Simulation summary

We ran optB88-vdW//rev-vdW-DF2 on the elementary step IrCl(CO)3* → IrCl(CO)2* + CO* on IrAl(110) (Al/Ir termination) precovered with 2.0 CH3CH(CH2)CH3 per nm² (1.02 nm² surface supercell) (remark: the same calculation in rev-vdW-DF2 missed its lab check on clean surfaces' barriers; a bond is so stretched that an adsorbate may be little more than its pieces; an adsorbed state may be short-lived; it may split as it lands; further bonds break past the saddle) and found that its forward barrier Ea,fwd, referenced to the adsorbed reactant is 0.35 eV.
When the reaction Ni(dmap)2* → Ni(CH3N(CH3)CHCH(CH3)O)(dmap)* + H* on Ni/Si-terminated NiSi(111) precovered with 3.9 CH3 per nm² (1.54 nm² cell, dmap: 1-dimethylamino-2-propoxide) is calculated with optB88-vdW//rev-vdW-DF2 (remark: the same calculation in rev-vdW-DF2 missed its lab check on clean surfaces' barriers; a bond is so stretched that an adsorbate may be little more than its pieces; the layer rearranges into a higher form than its reference, and a lower one may exist), the forward barrier Ea,fwd, referenced to the adsorbed reactant is 2.16 eV.
When the reaction Ti(CH3)(NH3)Cp2* → Ti(CH3)Cp2* + NH3* on N/Ti-terminated TiN(100) is calculated with rev-vdW-DF2 (remark: this method missed its lab check), the forward barrier Ea,fwd, referenced to the adsorbed reactant is 0.32 eV.
When the reaction CH3C(C)C(C)CH2* → CH2C(C)C(C)CH2* + H* on Al/Ru-terminated RuAl(110) is calculated with rev-vdW-DF2 (remark: this method missed its lab check), the forward barrier Ea,fwd, referenced to the adsorbed reactant is 0.67 eV.
We ran RPBE//rev-vdW-DF2 on the reaction Cu(CH3CH(CH2)CH3)* → Cu* + CH3CH(CH2)CH3* on Al/Cu-terminated θ-CuAl2(101) (remark: a bond is so stretched that an adsorbate may be little more than its pieces; the surface itself rearranges; only an estimate, as no saddle converged; the top lies below the separated reactants or products) and found that its forward barrier Ea,fwd, referenced to the adsorbed reactant is -0.15 eV.
We ran r2SCAN+rVV10//rev-vdW-DF2 on CH3CH(CH3)NCH2* → CH3CH(CH3)NCH* + H* on the Al-terminated NiAl(100) surface (remark: the same calculation in rev-vdW-DF2 missed its lab check) and found that its forward barrier Ea,fwd, referenced to the adsorbed reactant is 0.69 eV and its TS energy vs. gas-phase reactant is -2.28 eV.
We ran optB88-vdW//rev-vdW-DF2 on the reaction CCHCHCHCO* → CHCHCHC* + CO* on Ir(100) (remark: the same calculation in rev-vdW-DF2 missed its lab check) and found that its forward barrier Ea,fwd, referenced to the adsorbed reactant is 0.27 eV.
When ScBr2* dissociation into ScBr* + Br* on ScSi(010) (Sc/Si termination, c < a < b setting) is calculated with r2SCAN+rVV10//rev-vdW-DF2 (remark: the same calculation in rev-vdW-DF2 missed its lab check), the forward barrier Ea,fwd, referenced to the adsorbed reactant is 1.23 eV.
We ran r2SCAN+rVV10//rev-vdW-DF2 on the reaction MoCp2Cl2* → MoCp2Cl* + Cl* on Mo(110) precovered with 9.1 NH per nm² (1.75 nm² cell) (remark: the same calculation in rev-vdW-DF2 missed its lab check on clean surfaces' barriers; the layer rearranges into a higher form than its reference, and a lower one may exist; an adsorbed state may be short-lived; the layer has a lower arrangement that the search missed) and found that its forward barrier Ea,fwd, referenced to the adsorbed reactant is 0.03 eV.
When the reaction Al(N(CH3)2)2* → Al(N(CH3)2)* + N(CH3)2* on Al-terminated Ni2Al3(10-11) is calculated with optB88-vdW//rev-vdW-DF2 (remark: the same calculation in rev-vdW-DF2 missed its lab check), the forward barrier Ea,fwd, referenced to the adsorbed reactant is 0.68 eV.
When decomposition of SiH2I2* to SiH2I* + I* on Ru/Si-terminated RuSi(110) in the CsCl structure type, preloaded with 12.3 O/nm² (0.97 nm² surface supercell) is calculated with rev-vdW-DF2 (remark: this method missed its lab check on clean surfaces' barriers; the surface itself rearranges; the layer rearranges into a lower form than its reference; it may split as it lands; the layer has a lower arrangement that the search missed; counts from the reactant's rearranged layer; the search may have missed a lower arrangement of the layer; may include a further rebuilding of the surface), the forward barrier Ea,fwd, referenced to the adsorbed reactant is 1.47 eV.
When the dissociation of MoOBr* into MoBr* and O* on Si-terminated hexagonal MoSi2(10-11) is calculated with RPBE//rev-vdW-DF2, the forward barrier Ea,fwd, referenced to the adsorbed reactant is 0.15 eV.
When CH3OH* → CH2OH* + H* on Ru(0001) with 1.9 chd per nm² (1.59 nm² cell, chd: 1,3-cyclohexadiene) is calculated with optB88-vdW//rev-vdW-DF2 (remark: the same calculation in rev-vdW-DF2 missed its lab check on clean surfaces' barriers), the forward barrier Ea,fwd, referenced to the adsorbed reactant is 0.90 eV and the reverse activation barrier from the separately adsorbed products is 0.83 eV.
We ran RPBE//rev-vdW-DF2 on the surface dissociation step SiCl3F* + * → SiCl2F* + Cl* on Co/Si-terminated CoSi2(110) (remark: the reactant is unbound in this method, so this means little) and found that its forward barrier Ea,fwd, referenced to the adsorbed reactant is 0.76 eV.
We ran rev-vdW-DF2 on the reaction Rh(CH2CHCH2)(CO)* → Rh(CO)* + CH2CHCH2* on Rh(100) (remark: this method missed its lab check) and found that its forward barrier Ea,fwd, referenced to the adsorbed reactant is 0.21 eV.
We ran RPBE//rev-vdW-DF2 on the reaction Ta(CH3)3Cl2* → Ta(CH3)3Cl* + Cl* on Al-terminated Al3Ta(110) precovered with 17.9 Ta per nm² (1.4 nm² cell) (remark: it may split as it lands) and found that its forward barrier Ea,fwd, referenced to the adsorbed reactant is 0.12 eV.
We ran optB88-vdW//rev-vdW-DF2 on the reaction AlBr* → Al* + Br* on Al-terminated D023-ZrAl3(110) (remark: the same calculation in rev-vdW-DF2 missed its lab check) and found that its forward barrier Ea,fwd, referenced to the adsorbed reactant is 0.23 eV and its TS energy vs. gas-phase reactant is -1.60 eV.
When the reaction SiH3SiH* → SiH3* + SiH* on Si-terminated HfSi(210) (axes b < c < a) is calculated with r2SCAN+rVV10//rev-vdW-DF2 (remark: the same calculation in rev-vdW-DF2 missed its lab check; an adsorbate has partly split), the forward barrier Ea,fwd, referenced to the adsorbed reactant is 0.69 eV.
When the reaction SiH3CH3* → SiH2CH3* + H* on Si-terminated Mo3Si(110) precovered with 7.4 CH3 per nm² (1.35 nm² surface supercell) is calculated with RPBE//rev-vdW-DF2 (remark: the layer rearranges into a higher form than its reference, and a lower one may exist; the layer has a lower arrangement that the search missed; the reactant is unbound in this method, so this means little), the forward barrier Ea,fwd, referenced to the adsorbed reactant is 0.26 eV.
When the surface dissociation step Ti(CH3)Cl3* + * → Ti(CH3)Cl2* + Cl* on Si/Ti-terminated Ti5Si3(0001) is calculated with optB88-vdW//rev-vdW-DF2 (remark: the same calculation in rev-vdW-DF2 missed its lab check; the program warned about an electronic state; it probably has a faster way to split), the forward barrier Ea,fwd, referenced to the adsorbed reactant is 0.13 eV and the TS energy vs. gas-phase reactant is -2.70 eV.
When the reaction Mo((CH3)3CNH)((CH3)3CN)(NH)* → Mo((CH3)3CNH)((CH3)3CN)N* + H* on Mo/N-terminated β-Mo2N(001) is calculated with RPBE//rev-vdW-DF2, the forward barrier Ea,fwd, referenced to the adsorbed reactant is 0.92 eV.
When the reaction CoCp2* → Co(cyclo[CCHCHCHCH])(Cp)* + H* on Co/Si-terminated CoSi(100) precovered with 10.2 H per nm² (1.56 nm² cell) is calculated with optB88-vdW//rev-vdW-DF2 (remark: the same calculation in rev-vdW-DF2 missed its lab check on clean surfaces' barriers; includes a transfer of charge that depends on the cell, and is probably overstated), the forward barrier Ea,fwd, referenced to the adsorbed reactant is 0.60 eV.
We ran rev-vdW-DF2 on CHNH2* → CNH2* + H* on the Si-terminated Mo5Si3(110) surface (remark: this method missed its lab check) and found that its forward barrier Ea,fwd, referenced to the adsorbed reactant is 0.61 eV.
When chlorine transfer to the surface (SiHCl3* → SiHCl2* + Cl*) on Si-terminated C54-TiSi2(111) with an initial I adatom density of 5.9 nm⁻² (1.36 nm² surface supercell) is calculated with optB88-vdW//rev-vdW-DF2 (remark: the same calculation in rev-vdW-DF2 missed its lab check on clean surfaces' barriers; the layer has a lower arrangement that the search missed; the surface itself rearranges; only an estimate, as no saddle converged), the forward barrier Ea,fwd, referenced to the adsorbed reactant is 1.88 eV and the TS energy vs. gas-phase reactant is 1.37 eV.
We ran RPBE//rev-vdW-DF2 on the elementary step SiI3CH3* → CH3* + SiI3* over silicon-terminated ZrSi2(021) indexed with c < a < b (remark: the path may rise further; only an estimate, as no saddle converged; further bonds break past the saddle; the reactant is unbound in this method, so this means little) and found that its forward barrier Ea,fwd, referenced to the adsorbed reactant is 0.12 eV.